According to ωB97M-V, the gas-phase reaction InCl2(NHEt) → InCl2(NH2) + C2H4 (remark: not checked against measurements) has an enthalpy of activation, ΔH‡, at T = 298 K for one step of 281.0 kJ/mol, a single-step barrier height in Gibbs free energy at 298 K and 1 bar of 281 kJ/mol, a single-step barrier height in Gibbs free energy at 500 K and 1 bar of 281 kJ/mol, a single-step barrier height in Gibbs free energy at 700 K and 1 bar of 281 kJ/mol and a molar entropy of activation for one step at 298 K and 1 bar of 1 J/(mol K).
At the r2SCAN+rVV10//PBE0-D3(BJ) level, the gas-phase reaction Al(CH2CHCH2)(N(CH3)2)2 → AlH(CH2CHCH2)(N(CH3)2) + CH3NCH2 (remark: the same calculation in ωB97M-V missed its lab check on main-group barriers; the saddle lies below the separated products) shows a ΔH‡ at 298 K for one step of 153.1 kJ/mol.
According to r2SCAN-D4//PBE0-D3(BJ), the gas-phase reaction Mg(dmap)2 + H2O → Mg(OH)(dmap) + Hdmap (dmap: 1-dimethylamino-2-propoxo) (remark: not checked against measurements; the saddle lies below the separated products; the reactants first form a complex; the barrier from the reactants' complex may be much higher) has a ΔH^‡ at 298 K for one step, referenced to isolated reactants of -83.0 kJ/mol.
According to ωB97M-V//PBE0-D3(BJ), the gas-phase reaction Si(NEtMe)(OMe)3 → SiH(OMe)3 + MeN=CHMe (remark: not checked against measurements) has an enthalpy of activation, ΔH‡, at T = 298 K for one step of 303.2 kJ/mol, a single-step barrier height in Gibbs free energy at 298 K and 1 bar of 307 kJ/mol, a single-step barrier height in Gibbs free energy at 500 K and 1 bar of 309 kJ/mol and a single-step barrier height in Gibbs free energy at 700 K and 1 bar of 310 kJ/mol.